First-principles data

compound  case  method  remark  activation barrier from the adsorbed reactant [eV]
cleavage of HCOOH* into CHOH* and O* on the (0001) face of ruthenium predosed with 1.9 chd per square nanometre  1.59 nm² cell, chd: 1,3-cyclohexadiene  rev-vdW-DF2  this method missed its lab check on clean surfaces' barriers  0.66